According to ωB97M-V//PBE0-D3(BJ), the gas-phase reaction Al(iBu)3 → Al(iBu)2 + iBu (remark: not checked against measurements) has a bond dissociation enthalpy at 298 K of 343.8 kJ/mol, a Gibbs energy of reaction at 298 K and 1 bar of 279 kJ/mol, a Gibbs energy of reaction at 500 K and 1 bar of 232 kJ/mol and a Gibbs energy of reaction at 700 K and 1 bar of 185 kJ/mol.

According to GGA-PBEsol, polar orthorhombic (Pca21) Hf0.5Zr0.5O2 with La on 6.25% of the cation sites and Ta on 6.25% of the cation sites ((001) film at -2% biaxial strain, one quasi-random Hf14Zr14La2Ta2O64 cell, single domain, axis 1 the long one and 3 along the polarization as counted from fluorite) (remark: not checked against measurements) has an elastic constant C11 of 414 GPa, an elastic constant C22 of 389 GPa, an elastic constant C33 of 393 GPa, an elastic constant C23 of 152 GPa, an elastic constant C13 of 143 GPa and an elastic constant C12 of 189 GPa.

At the harmonic transition-state theory on RPBE//rev-vdW-DF2 level, splitting of chemisorbed AlH(CH3)2 into adsorbed Al(CH3)2 and a hydrogen adatom on Al-terminated Al3Ta(110) shows a log10 of the forward rate constant in s⁻¹ (200 °C) of 7.6, a log10 of the forward rate constant in s⁻¹ (300 °C) of 8.8, a log10 of the forward rate constant in s⁻¹ (400 °C) of 9.6 and a log10 of the reaction probability per collision from the gas (300 °C) of -1.3.

At the PBE0-D3(BJ)//ωB97X-D3(BJ) level, gaseous GeClI (name: chloroiodogermylene) (remark: not checked against measurements; probably a little low, as the bonds to iodine come out too short) shows a vertical electron affinity of 1.44 eV and an anion vertical detachment energy of 1.83 eV.

At the ωB97M-V//ωB97X-D3(BJ) level, the gas-phase reaction HfI4 + cyclo[NHSiH2NHSiH2] → Hf(cyclo[NSiH2NHSiH2])I3 + HI (second reactant: a molecular model of a silazane ring of two Si; surface modeled: silicon nitride) shows a Eckart tunneling factor at the highest transition state (100 °C) of 1.1, a Eckart tunneling factor at the highest transition state (200 °C) of 1, a Eckart tunneling factor at the highest transition state (300 °C) of 1 and a Eckart tunneling factor at the highest transition state (400 °C) of 1.

According to PBE0-D3(BJ)//ωB97X-D3(BJ), dissociative electron attachment to gas-phase RuCl2(OH) producing RuCl2⁻ and OH (remark: not checked against measurements; a ground state's spin is unsure) has a thermochemical threshold energy at 0 K of -0.03 eV.

At the DFT-LDA level, monoclinic Hf0.5Zr0.5O2, space group P21/c, anion-doped with nitrogen (6.25% of anion sites) and containing 3.12% compensating oxygen vacancies (no applied stress, one SQS realization with cell contents Hf16Zr16O58N4) (remark: not checked against measurements) shows an energy relative to the polar Pca21 phase of -46.3 meV per formula unit.

According to ωB97M-V//ωB97X-D3(BJ), NbO2⁻(g) → NbO⁻(g) + O(g) (remark: not checked against measurements; spin-contaminated) has a dissociation energy at 0 K of 6.98 eV.

According to r²SCAN+rVV10, the reaction [C5H8O2]H* + RuO4 → [C5H8O2]ORuO2(OH)* at a full inhibitor layer of pivalic acid (bound by tBuCOOH + OH* → C5H9O2* + H2O; 2.8 per nm²) on a-SiO2 with an OH site density of 4.1 sites/nm² (lateral cell area: 1.45 nm²) (remark: not checked against measurements; one patch of a glass that a learned potential made; the slab has a lower form) has a transition-state energy (relative to the separated reactants) of 0.91 eV, an activation barrier (from the adsorbed state) of 1.48 eV and a reaction energy (from the separated reactants to the adsorbed products) of -1.20 eV.

At the LAK on r²SCAN geometries level, an O atom (neighbours Zn at 2.00 Å (which has 4 O), Zn at 2.04 Å (5 O), In at 2.10 Å (4 O), In at 2.24 Å (6 O); H at 2.29 Å; 2.29 Å from the defect) at an O vacancy holding two H (charge +1; as two H on metals; the missing O was bonded to 2 In and 2 Zn; nearest metals Zn at 1.9 Å, In at 2.1 Å, In at 2.3 Å, Zn at 3.0 Å and Zn at 3.4 Å) in a-InZnO (In:Zn = 1:2) (remark: a learned potential made the glass; this form is never the stable one in HSE06) shows an isotropic ¹⁷O hyperfine coupling of -43.7 MHz, a principal ¹⁷O hyperfine value (smallest in size) of -24.5 MHz, a principal ¹⁷O hyperfine value (middle in size) of -25.0 MHz and a principal ¹⁷O hyperfine value (largest in size) of -81.5 MHz.

According to TASK on r²SCAN+rVV10 geometries, a shorted FeCAP made of (111)-oriented Pca21 ZrO2 and (0001)-oriented, nitrogen-terminated MoN electrodes (monodomain ferroelectric 6 cation layers thick, NiAs-phase MoN strained to be commensurate with it, sharp interfaces, zero of polarization at cubic fluorite) (remark: the same calculation in HSE06 missed its lab check; an electrode reconstructed; the film became distorted at an interface) has an electron barrier (interface that the polarization points away from) of 3.44 eV, an electron barrier (interface that the polarization points toward) of 3.10 eV, a hole barrier (interface that the polarization points away from) of 1.68 eV and a hole barrier (interface that the polarization points toward) of 2.02 eV.

At the r2SCAN meta-GGA level, the Si adatom on Si-terminated fluorite NiSi2(311) (ideal cut, lowest-energy termination) (remark: not checked against measurements; which defect holds an off-stoichiometry is unsure; this ideal face wouldn't be stable in equilibrium) shows an effective formation energy (against the bulk, stoichiometric crystal at 300 °C) of -0.85 eV.

According to HSE06+rVV10 on r²SCAN+rVV10 geometries, single Re atom on free-standing ML 1H-MoS2 with an in-plane S divacancy, both vacancies in the top face at adjacent sites (as adsorbed, incident from above, supercell with 79 atoms in the sheet) has a highest filled level relative to the vacuum (on the atom's side) of -5.69 eV and a lowest empty level relative to the vacuum (on the atom's side) of -4.58 eV.

At the ωB97M-V//ωB97X-D3(BJ) level, the dissociative (e,2e) reaction of gas-phase SnF4(PH3) leading to neutral SnF3(PH3) and the F⁺ ion (remark: not checked against measurements) shows a thermochemical threshold energy at 0 K of 22.10 eV.

At the transition-state theory on rev-vdW-DF2//r²SCAN+rVV10 level, the reaction OH* + EtSH → SEt* + H2O (EtSH = ethanethiol) on a-Al2O3 with an OH site density of 7.2 sites/nm² (supercell area 1.11 nm², p_gas = 10 Pa) (remark: this method missed its lab check on sticking probabilities; an unconfirmed saddle; one patch of a glass that a learned potential made; other bonds change too; the slab has a lower form; with estimated vibrations) shows a log10 of the rate constant of the reaction from the adsorbed state in s⁻¹ (250 °C) of 5.6.

According to r²SCAN+rVV10//rev-vdW-DF2, adsorbed TiF2 on Si-terminated C54-TiSi2(111) (remark: the same calculation in rev-vdW-DF2 missed its lab check) has a formation energy (against Ti(s), HF(g) and H2(g)) of -3.76 eV.

At the r2SCAN meta-GGA level, the recoil ejection of W from the surface of bare W(110) slab (kick along the outward normal to the W atom, which has 10 W-W bonds to the surface and is outermost, 0.85 nm² cell at 0 K) (remark: this method missed its lab check on differences between elements' cohesive energies; the free atom's calculated spin isn't the real one's) shows a frozen-atom removal energy (to take neutral W far away with every atom frozen) of 10.13 eV.

According to r²SCAN-D4//ωB97X-D3(BJ), the gas-phase dissociative ionization e⁻ + Ta(OEt) → Ta⁺ + OEt + 2 e⁻ (remark: not checked against measurements; an atom's spin-orbit lowering may be too small; a structure keeps a stray imaginary mode) has a thermochemical threshold energy at 0 K of 11.54 eV.

According to optB88-vdW//rev-vdW-DF2, the reaction SiI2N(C(CH3)(NCH3))(CH3)* → SiIN(C(CH3)(NCH3))(CH3)* + I* on Si-terminated MnP-type RhSi(011) (axes b < a < c) (remark: not checked against measurements) has a reaction energy (each species adsorbed separately) of -0.63 eV.

At the r²SCAN with spin–orbit coupling + Boltzmann transport with a constant mean free path level, NaCl-type HgTe (geometry optimized at the r²SCAN level) (remark: not checked against measurements; without dispersion, so weakly bound layers or chains may lie too far apart; the lattice has imaginary phonons at 295 K in one or more functionals) shows a transverse orbital magnetoresistance Δρ/ρ (averaged over three axes, with field times mean free path at 100 T nm) of 0.76 %, a transverse orbital magnetoresistance Δρ/ρ (averaged over three axes, with field times mean free path at 1000 T nm) of 36 %, a longitudinal orbital magnetoresistance Δρ/ρ (averaged over three axes, with field times mean free path at 100 T nm) of 0.082 % and a longitudinal orbital magnetoresistance Δρ/ρ (averaged over three axes, with field times mean free path at 1000 T nm) of 2.9 %.

According to HSE06 hybrid DFT, the point defect Mg_Hf in monoclinic HfO2 (charge -1, spin 1/2, about C1 symmetry, nucleus: O with 2 Hf at 1.98 to 2.06 Å and 1 Mg at 2.02 Å, 2.78 Å from the atom with the most spin) (remark: this charge is never the stable one) has a principal ¹⁷O hyperfine value (smallest in size) of -1.15 MHz, a principal ¹⁷O hyperfine value (middle in size) of -1.20 MHz, a principal ¹⁷O hyperfine value (largest in size) of -12.8 MHz and a core-polarization part of the isotropic ¹⁷O hyperfine coupling of 3.00 MHz.

At the LDA on r²SCAN geometries level, the intrinsic-type stacking fault on the (111) plane of cubic Pt (#225) (εzz = +3% (z ∥ plane normal), enthalpy at the corresponding fixed σzz) (remark: not checked against measurements) shows a fault energy of 264 mJ/m².

According to r2SCAN meta-GGA, an ordered alloy with Se substituting for 1 of 16 Si atoms in Si (#227) (Si15Se (F-43m), uncharged cell, stretched in the [111] direction with all other strains free to relax) (remark: the structure may change to another form before the highest stress) has a volume change (at 4.4% tensile strain) of 1.7 %, a volume change (at 4.7% tensile strain) of 1.9 %, a volume change (at 5% tensile strain) of 2.1 %, a volume change (at 7.5% tensile strain) of 3.8 %, a volume change (at 10% tensile strain) of 5.6 % and a volume change (at 12.5% tensile strain) of 7.4 %.

At the detailed balance with unit sticking on r²SCAN+rVV10//rev-vdW-DF2 level, Mo/N-terminated β-Mo2N(001) with adsorbed CH4 (remark: the same calculation in rev-vdW-DF2 missed its lab check on binding energies) shows a log10 of the desorption rate constant in s⁻¹ (200 °C) of 10.6, a log10 of the desorption rate constant in s⁻¹ (300 °C) of 11.0 and a log10 of the desorption rate constant in s⁻¹ (400 °C) of 11.2.